Y2MoO6 (space group I-42m), fixed Lu2MoO6 cell by DFT-HSE06 => mean NN distance 1.965 angstrom, average Y-site bond length (6 nearest neighbors) 2.248 angstrom
ordered In0.5Al0.25Ga0.25S (space group I-42m) by DFT-HSE06 => atomic volume 23.0 Å^3/atom